Calculated properties

Formula, Case, Method, Remark, Result
In at the Σ11 (113)[1-10] symmetric tilt grain boundary in fcc Cu, one solute atom per 0.85 nm², PBEsol, only its sign in r2SCAN was checked against measurements, Rice-Wang change in the work of separation per solute atom (negative if embrittling) (solute at its most stable site on either fracture surface) -0.90 eV
In impurity at the Σ9 (221)[1-10] symmetric tilt grain boundary in body-centered cubic Mo, areal solute density 1/0.89 nm⁻², r2SCAN, only its sign was checked against measurements, Rice-Wang change in the work of separation per solute atom (negative if embrittling) (solute at its most stable site on either fracture surface) -1.36 eV; change in the work of separation per area (solute at its most stable site on either fracture surface) -0.24 J/m²